Computed values

| Formula | Symmetry | measured | Theory | Remark | Energy of formation [eV/atom] |
|---|---|---|---|---|---|
| PbAl2SnO6 | Fm-3m | - | PBE | doubtful: it includes the strain energy of another functional's geometry | -1.77 |
| ZrNbH4 | R-3m | - | r2SCAN | doubtful: it includes the strain energy of another functional's geometry | -0.43 |
| Mn2OSeI2 | Pmm2 | - | LDA | - | -0.77 |
| MoPb2 | P6222 | - | LDA | doubtful: it includes the strain energy of another functional's geometry | 0.62 |
| indium monotelluride | R3m | InTe (I4/mcm): formation enthalpy -17.2 kcal/mol (298 K) | SevenNet-l3i5+D3(BJ) (machine-learned potential) | - | -0.28 |
| In3Ag5O4 | C2/m | - | r2SCAN+rVV10 | doubtful: it includes the strain energy of another functional's geometry | -0.28 |
| silicon sesquioxide | Cmcm | - | rev-vdW-DF2 | - | -2.08 |
| AlB3N3As | P3m1 | - | r2SCAN+D3(BJ) | doubtful | -0.14 |
| PbSrTi2O6 | P4/mmm | - | revTPSS | doubtful: it includes the strain energy of another functional's geometry | -2.76 |
| PbSi9 | C2 | - | r2SCAN | doubtful: it includes the strain energy of another functional's geometry | 0.50 |
| CoAuAs4 | C2/m | - | LDA | doubtful: it includes the strain energy of another functional's geometry | 0.13 |
| Cr4AlS8 | F-43m | - | PET-OMat-S (machine-learned potential) | - | -0.76 |
| HfGa8 | I4/mmm | - | PET-OMAD-S (machine-learned potential) | - | -0.09 |
| chalcopyrite cadmium germanium arsenide | - | formation enthalpy -64.8 kJ/mol | SevenNet-l3i5+D3(BJ) (machine-learned potential) | - | -0.04 |
| SrFe3NiB | P6/mmm | - | PBE | - | 0.06 |
| CsRbAgInCl6 | F-43m | - | PET-MAD-S 1.6 (machine-learned potential) | - | -1.67 |
| B6N5As | Cm | - | LDA | - | -1.00 |
| ordered Hf0.5Ti0.5Se2 | P-4m2 | - | PBEsol | - | -0.90 |
| Fe5Mn4Pt | P4/mmm | - | PET-OMat-S (machine-learned potential) | - | 0.05 |
| Cs2K3AgO2Te | P-4m2 | - | MS2 | doubtful: it includes the strain energy of another functional's geometry | -0.97 |
| Hf2ZrSnSe8 | R3m | - | SevenNet-l3i5 (machine-learned potential) | - | -0.90 |
| Mn3S4 | Fd-3m | - | r2SCAN | not the ground state; doubtful: it includes the strain energy of another functional's geometry | -0.95 |
| K3SbCl6 | Fm-3m | - | LDA | doubtful: it includes the strain energy of another functional's geometry | -1.72 |
| CsLiTa2O6 | Pmm2 | - | SevenNet-0+D3(BJ) (machine-learned potential) | doubtful: it relaxed to a cell whose proportions differ from the given one's by over 8% | -2.62 |
| MgLuIn3Ga3 | P-4m2 | - | PET-OMat-S (machine-learned potential) | - | -0.19 |
| SbTe2I | Pmma | - | PBEsol | - | -0.15 |
| Mg3SnSe2Te2 | Pmmm | - | PBE | doubtful: it includes the strain energy of another functional's geometry | -0.73 |
| ZrSi6C7 | I-4m2 | - | PBE | - | -0.15 |
| dicobalt silicide | P63/mmc | Co2Si (Pnma): formation enthalpy -115 kJ/mol (298 K) | r2SCAN | doubtful: it includes the strain energy of another functional's geometry | -0.22 |
| W2C | Pbcn | W2C (hexagonal): formation enthalpy -26.4 kJ/mol (298 K) | WC | - | -0.10 |
| Zn2GeS3 | P3m1 | - | PET-MAD-S 1.6 (machine-learned potential) | doubtful: it includes the strain energy of another functional's geometry | -0.64 |
| SrPbZrHfO6 | I-4 | - | MACE-MPA-0+D3(BJ) (machine-learned potential) | - | -3.14 |